Computed values

GaScGeSiO7 (space group P1, #1) (biaxial ε∥ = -2%, (001) plane) was studied in r2SCAN meta-GGA, where its hole mass (harmonic mean over directions) equals 1.749 m_e, its energy relative to the unstrained cell equals 7.102 meV/atom and its mean in-plane stress, positive in tension equals -5.186 GPa.
Within DFT (PBE), TiBaO2S (space group Pmm2, #25) (remark: doubtful) is found to have a hole mass (harmonic mean over directions) of 0.859 m_e.
Within GLLB-SC, the sodium aluminum phosphide Na3AlP2 (space group C2/c, #15) (biaxial ε∥ = -3%, (001) plane) is found to have a hole mass (harmonic mean over directions) of 1.633 m_e.
Within PBE+D3(BJ)+SOC, rock-salt CsBr (space group Fm-3m) (remark: doubtful) is found to have a hole mass (harmonic mean over directions) of 1.524 m_e.
the scandium copper indium oxide ScCu2InO4 (space group C2/m, #12) (biaxial ε∥ = -1%, (001) plane) was studied in DFT (PBE) (remark: doubtful), where its hole mass (harmonic mean over directions) equals 3.590 m_e.
ordered In0.8Al0.2P (space group Cm, #8) ([010] axis strained uniaxially by -1.5%) was studied in DFT (PBEsol), where its hole mass (harmonic mean over directions) equals 0.178 m_e, its energy relative to the unstrained cell equals 1.653 meV/atom and its uniaxial stress, positive in tension equals -1.441 GPa.
NaAuRe2O8 (space group I-4) (at 3 GPa) was studied in BLYP (remark: doubtful), where its hole mass (harmonic mean over directions) equals 4.015 m_e.
VIn2PO8 (space group Amm2, #38) (biaxial ε∥ = +2.4%, (001) plane) was studied in DFT (PBEsol), where its hole mass (harmonic mean over directions) equals 1.622 m_e, its energy relative to the unstrained cell equals 8.403 meV/atom and its mean in-plane stress, positive in tension equals 4.486 GPa.
Within r2SCAN meta-GGA, the barium titanium oxide BaTi2O5 (space group C2/m, #12) is found to have a hole mass (harmonic mean over directions) of 3.639 m_e.
Within r2SCAN meta-GGA, K3LaBr6 (space group Fm-3m) (remark: doubtful) is found to have a hole mass (harmonic mean over directions) of 1.989 m_e.
Within DFT-LDA, LaSb3O8 (space group Cm, #8) (at the lattice parameters of LaBi3O8) is found to have a hole mass (harmonic mean over directions) of 1.298 m_e.
ZrHf2SiO8 (space group Cm, #8) (P = 5 GPa) was studied in DFT (PBE) (remark: doubtful), where its hole mass (harmonic mean over directions) equals 2.463 m_e.
Within DFT (PBE), Ti2N2O (space group Cc, #9) (biaxial ε∥ = -1.2%, (001) plane) (remark: doubtful) is found to have a hole mass (harmonic mean over directions) of 1.179 m_e.
AlIn2P2As (space group I-4m2, #119) was studied in r2SCAN meta-GGA, where its hole mass (harmonic mean over directions) equals 0.212 m_e.
Within DFT (PBE), ordered Ge0.5Si2.5N4 (space group Pm, #6) is found to have a hole mass (harmonic mean over directions) of 1.112 m_e.
Within DFT-LDA, the lithium titanium oxide Li2TiO3 (space group C2/c, #15) (at the lattice parameters of Li2ZrO3) is found to have a hole mass (harmonic mean over directions) of 1.218 m_e.
CdSnO3 (space group R32) was studied in DFT (PBEsol) (remark: doubtful), where its hole mass (harmonic mean over directions) equals 1.603 m_e.
Within SCAN, the yttrium scandium indium nitride YSc2In2N5 (space group Amm2, #38) (remark: doubtful) is found to have a hole mass (harmonic mean over directions) of 0.379 m_e.
Within DFT (PBE), ZrBa2Si2O8 (space group P4bm, #100) (biaxial ε∥ = +3%, (001) plane) (remark: doubtful) is found to have a hole mass (harmonic mean over directions) of 2.980 m_e.
Within GLLB-SC, ScGa2AlO6 (space group Cm) (at 5 GPa) (remark: doubtful) is found to have a hole mass (harmonic mean over directions) of 1.386 m_e.
Within DFT (PBE), ordered Mg0.25Zn0.75O (space group P3m1, #156) (biaxial ε∥ = +1.5%, (0001) plane) is found to have a hole mass (harmonic mean over directions) of 0.804 m_e, an energy relative to the unstrained cell of 3.470 meV/atom and a mean in-plane stress, positive in tension of 2.965 GPa.
Within PBE+D3, the mercury indium aluminum telluride HgInAlTe4 (space group I-4, #82) is found to have a hole mass (harmonic mean over directions) of 0.215 m_e.
Within DFT (PBE), Sc4HfZrO10 (space group Amm2) (-1.5% biaxial strain in the (001) plane) (remark: doubtful) is found to have a hole mass (harmonic mean over directions) of 1.608 m_e.
Within DFT-LDA, ordered Mg0.4Zn0.6O (space group Imm2, #44) (biaxial ε∥ = -1%, (001) plane) is found to have a hole mass (harmonic mean over directions) of 1.160 m_e.